Simulation summary

ferroelectric orthorhombic O2Zr, arsenic at an interstitial site / r2SCAN (remark: the guest may have taken a host atom's site; this charge state isn't settled) / d_min(As–Zr), q = -3 2.45 Å